First-principles data

formula, symmetry, case, method, remark, result
monoclinic HfO2, P21/c, Y on Hf's site, DD-RSH-CAM, this method missed its lab check, maximum stable charge state 1 e; lower end of the stable charge-state range -1 e
c-BP, -, Cr interstitial defect (Cr_i), r2SCAN with HSE06 band edges, a lower state may be missing; a charge may not be stable, maximum stable charge state 2 e